Calculated properties

1. amorphous Ta2O5 with 4.7 OH per nm², reaction MoCl5 → MoCl4* + Cl* at a full inhibitor layer of ethanol (bound by EtOH + OH* → C2H5O* + H2O; 4.7 per nm²), 1.27 nm² cell: r2SCAN+rVV10 (remark: not checked against measurements; in the adsorbed product the ligand only bridges to the surface; one patch of a glass that a learned potential made; the slab has a lower form) ΔE, separated reactants → adsorbed products -0.35 eV
2. Si(ads) on the CrB-type LuSi(001) surface (Lu/Si termination), unreconstructed surface: RPBE + transition-state theory with r2SCAN vibrations (remark: the same calculation in r2SCAN missed its lab check on pure metals' adatoms; this ideal face wouldn't be stable in equilibrium) log10[D_d (cm²/s)] across [100] at T = 300 °C -15.7